First-principles data

At the HSE06 hybrid DFT level, PrGaO3 (Pnma) (remark: 4f levels left out) shows a calculated direct band gap of 5.56 eV.
At the r²SCANh level, Cs<sub>3</sub>IO<sub>5</sub> (P4/nmm, tetragonal) (remark: without LO-TO splitting) shows a highest optical phonon frequency at Γ of 803 cm⁻¹.
According to a thermal average over PBEsol's bands (fitted to HSE06's), 1T-ZrS2 (P-3m1) has an n-type conductivity effective mass from HSE06 bands of 0.726 m₀.
According to r2SCAN meta-GGA, Sr<sub>2</sub>Ag<sub>5</sub>Cd<sub>5</sub> (Pmmm, orthorhombic) has a calculated E<sub>g</sub> of 0.00 eV.
At the HSE06+D3 level, Sc2SeS2 (P-3m1) shows a net magnetic moment μ of 0.00 μB/atom.
According to r2SCAN meta-GGA, a Bi<sub>2</sub>In<sub>4</sub>O<sub>9</sub>(201) slab (Pbam, orthorhombic) has a γ<sub>surf</sub> of 0.81 J/m².
According to r2SCAN meta-GGA, the (11-2) surface of La6Ga11TaO28 (C2) has a γ<sub>surf</sub> of 1.16 J/m².
At the r²SCAN+rVV10 level, the (201) surface of BaRhPb (Pnma) shows a γ<sub>surf</sub> of 0.83 J/m².
According to r2SCAN meta-GGA, K2CdO2 (Pbcn) has a net magnetic moment μ of 0.00 μB/atom.
As measured, V (bcc, Im-3m) has a mean surface energy of 2.5 J/m². At the r2SCAN meta-GGA level, the (20-23) surface of hcp V (P63/mmc) (remark: perhaps lowered by a distortion) shows a γ<sub>surf</sub> of 1.66 J/m².
At the r2SCAN meta-GGA level, Pa<sub>3</sub>Sb (Pm-3m, cubic) shows a calculated E<sub>g</sub> of 0.00 eV.
According to r2SCAN meta-GGA, YFeCo (Imma, orthorhombic) has a V/N of 16.1 Å3/atom.
According to Boltzmann equation in r²SCAN+D4, germanium disulfide (P4<sub>2</sub>/nmc, tetragonal) has a coherence fraction κ<sub>C</sub>/(κ<sub>P</sub> + κ<sub>C</sub>) at room temperature from r2SCAN BTE calculations of 1.00 %, an average lattice thermal conductivity at room temperature from the Boltzmann transport equation with r2SCAN of 26.28 W/m·K, an average frequency-normalised phonon broadening at room temperature from r2SCAN including dispersion interactions of 0.8 %, a smallest principal value of the lattice thermal conductivity tensor at room temperature from the Boltzmann transport equation with r²SCAN of 1.13 W/m·K and a κ<sub>lat</sub> anisotropy (most conductive over least conductive direction) at room temperature in r2SCAN with a dispersion correction of 34.54.
At the r²SCAN with the gap of HSE06, with independent particles level, Mg2ZnP2 (P3m1) shows an imaginary refractive index k of the film at 633 nm of 0.00 and a n<sub>film</sub>(633 nm) of 3.32.
At the r2SCAN meta-GGA level, alpha-Bi<sub>2</sub>O<sub>2</sub>(SeO<sub>3</sub>) shows a density of 7.40 g cm⁻³, an E<sub>hull</sub> (compound itself excluded from the hull) of -52 meV per atom and a cohesive energy of 3.86 eV atom⁻¹.
According to G0W0@r²SCAN (with r²SCAN's spin-orbit coupling added), Mg<sub>2</sub>HgSe<sub>3</sub> (Imm2, orthorhombic) has a calculated min. direct gap (G0W0, incl. SOC) of 2.54 eV and a calculated difference between the direct and fundamental band gaps (G0W0+SOC) of 0.00 eV.
Measurements on K2RuCl6 (Fm-3m) find a density of 2.782 g/cm³. At the r2SCAN meta-GGA level, potassium hexachlororuthenate(IV) (C2/m, monoclinic) shows a density of 2.77 g cm⁻³, an E<sub>hull</sub> (compound itself excluded from the hull) of -67 meV per atom and a cohesive energy of 3.24 eV atom⁻¹.
According to r²SCAN+rVV10, Ga<sub>2</sub>SbS<sub>4</sub> (P4/nnc, tetragonal) has a modulus of elasticity in shear of 24 GPa and an E-modulus of 57 GPa.
According to r2SCAN meta-GGA, a MgZn<sub>4</sub>O<sub>5</sub>(010) slab (Cmc2<sub>1</sub>, orthorhombic) has a γ<sub>surf</sub> of 1.18 J/m².
At the HSE06 hybrid DFT level, Ti<sub>3</sub>SiN<sub>4</sub> (Pm-3m, cubic) shows a V/N of 9.3 Å3/atom.
At the HSEsol, of the electrons alone, at long wavelengths level, ZnAlPS (R3m, rhombohedral) shows a birefringence δ of 0.006 and a refractive index of 2.501.
At the r2SCAN meta-GGA level, an orthorhombic barium metaniobate(001) slab (C222<sub>1</sub>, orthorhombic) shows a γ<sub>surf</sub> of 0.97 J/m².
According to r²SCANh, Sr<sub>6</sub>CdSn(BO<sub>3</sub>)<sub>6</sub> (R-3, rhombohedral) has a low-frequency dielectric constant of 10.6.
According to r2SCAN meta-GGA, Mn<sub>2</sub>Fe<sub>3</sub>Al<sub>4</sub> (P-3m1, trigonal) has a width of the energy window where the principal components of Re ε differ in sign of 0.00 eV, a chroma √(a*² + b*²) of 7, a CIE L* of 71, a redness (a*) of 6, a b* of -3 and a plasma energy (minimum over polarisation directions) of 5.29 eV.
At the r²SCAN, harmonic level, Zr<sub>4</sub>GaC<sub>3</sub> (P6<sub>3</sub>/mmc, hexagonal) (at: M) shows a lowest Γ-point optical phonon frequency (r2SCAN, negative if imaginary) of 47 cm⁻¹, a r2SCAN maximum zone-center phonon frequency without the nonanalytic correction of 626 cm⁻¹, a min. cell-doubling phonon freq. (r2SCAN, imaginary as negative) of -7 cm⁻¹, a max. phonon freq. (r2SCAN) of 644 cm⁻¹ and a lowest phonon frequency at the M point (r2SCAN, negative if imaginary) of -7 cm⁻¹.
According to r2SCAN meta-GGA, the (10-12) surface of AlHf4N3 (P63/mmc) has a γ<sub>surf</sub> of 2.10 J/m².
At the Meep, on r²SCAN level, MoAl12 (Im-3) shows a wire-grid extinction ratio (ER) at λ = 248 nm of 25.1 dB and a WGP transmission T (λ = 248 nm) of 62 %.
At the r²SCAN+rVV10 level, a Zr<sub>2</sub>CuGe<sub>4</sub>(061) slab (Cmcm, orthorhombic) shows an E<sub>vac</sub> − E<sub>F</sub> of 4.59 eV.
According to r2SCAN meta-GGA, ZrSnO4 (P2/c) (temperature: 300) has a largest eigenvalue of κ<sub>lat</sub> (r2SCAN, phonon BTE, T = 300 K) of 14.48 W/m·K, a mean κ<sub>lat</sub> at room temperature with no phonon–isotope scattering (r2SCAN phonon BTE) of 12.79 W/m·K, a four-phonon contribution to the total scattering rate of heat-carrying phonons at room temperature (BTE, r2SCAN) of 3.0 %, a thermal-conductivity-weighted median phonon mean free path at room temperature from r2SCAN BTE calculations of 48.2 nm, a BTE-calculated LTC along the a axis at room temperature using r2SCAN of 13.81 W/m·K and a b-axis κ<sub>l</sub> at room temperature obtained by solving the BTE with the r²SCAN functional of 10.35 W/m·K.
According to HSE06 hybrid DFT, Mg<sub>2</sub>Cd<sub>3</sub>SeS<sub>4</sub> (I-4m2, tetragonal) has a ΔE<sub>f</sub> of -1.06 eV atom⁻¹.
According to r2SCAN meta-GGA, Sr<sub>4</sub>Hf<sub>3</sub>TiO<sub>12</sub> (P-1, triclinic) has a ΔE<sub>f</sub> of -3.59 eV atom⁻¹.
According to HSE06 hybrid DFT, Bi<sub>2</sub>OSe<sub>2</sub> (C2/m, monoclinic) has a calculated E<sub>g</sub> of 1.41 eV.